First-principles data

Calculations on Sn_3 on bare Si(100)-p(2×2) featuring buckled surface dimers, no passivation (lowest form found, unreacted with the surface) with r2SCAN+rVV10 (remark: this method missed its lab check; may include a change of the surface itself) yield an energy gain per atom on clustering of isolated adatoms (positive if clustering is favorable) of 0.35 eV and a ΔE for detaching one adatom to infinite separation on the surface of 0.48 eV.
With PBEsol, we obtain for a 6-atom Ru cluster on TiN(111), with a full layer of O in the places of the next N, and H on one O in three (lowest form found, unreacted with the surface) (remark: the same calculation in r2SCAN+rVV10 missed its lab check; a larger cell may hold a lower, longer shape; rests on an intact structure that is metastable against reacting with the surface; an idealized termination) an energy gain per atom on clustering of isolated adatoms (positive if clustering is favorable) of 2.03 eV, a ΔE for detaching one adatom to infinite separation on the surface of 3.18 eV, an energy per metal atom referenced to the bulk phase of the metal of 2.95 eV, a mean adsorption energy per atom relative to free atoms (positive = exothermic) of 4.81 eV, a ΔE of fission into supported clusters of size 4 and 2 of 5.43 eV and a ΔE of fission into supported clusters of size 3 and 3 of 6.23 eV.
Calculations on Ir_3 cluster on monolayer MoS2 (lowest form found, unreacted with the surface) with r2SCAN+rVV10 (remark: this method missed its lab check; rests on an intact structure that is metastable against reacting with the surface) yield an energy gain per atom on clustering of isolated adatoms (positive if clustering is favorable) of 1.00 eV, a ΔE for detaching one adatom to infinite separation on the surface of 1.79 eV, an energy per metal atom referenced to the bulk phase of the metal of 3.39 eV and a mean adsorption energy per atom relative to free atoms (positive = exothermic) of 4.19 eV.
With HSE06+D3(BJ)//r2SCAN+rVV10, we obtain for W_6 supported on α-cristobalite SiO2(101) at a surface NH2 coverage of 4.9 nm⁻² (lowest form found, unreacted with the surface) (remark: the same calculation in r2SCAN+rVV10 missed its lab check; may include a change of the surface itself; rests on an intact structure that is metastable against reacting with the surface; the program warned about an electronic state; the surface is metastable, as it has a lower form) an energy gain per atom on clustering of isolated adatoms (positive if clustering is favorable) of 3.58 eV, a mean adsorption energy per atom relative to free atoms (positive = exothermic) of 4.60 eV and a ΔE of fission into supported clusters of size 4 and 2 of 5.95 eV.